With r2SCAN meta-GGA, we obtain for CuIn₄Sb (space group C2/m) (cell parameters taken from AgIn₄Sb) a calculated band gap of 0.00 eV.

With HSE06 hybrid DFT, we obtain for BaGa2O4 (space group P6322) (on the lattice of BaAl2O4) a calculated band gap of 4.86 eV.

With RS-DDH, we obtain for ilmenite CdO₃Sn (space group R3̄) ((101̄0) in-plane biaxial strain of -2.4%) a calculated band gap of 3.37 eV. As measured, unstrained CdO3Sn (ilmenite, R-3) has a band gap of 3.07 eV.

Calculations on Ac₂INTe (space group C2/m) with M08-SO yield a calculated band gap of 2.90 eV.